According to r2SCAN, the (112̄0) facet of BaCaAs₂ (barium calcium arsenide) (space group P6̄m2) (t_film = 14.2 Å) has a vacuum work function of 2.69 eV.
At the r2SCAN level, a vanadium atom occupying a molybdenum lattice site (site 2 of 2) in TiMo₂S₆ (titanium molybdenum sulfide) (space group Cm) (on 1 of 6 sublattice sites) shows a DOS within ~0.4 eV of E_F of 0.347 states/eV per atom, a DOS spin polarization near E_F of 5.76 %, a total magnetic moment per cell of 1.11 μ_B and a largest single-site spin moment (m_max) of 0.791 μ_B.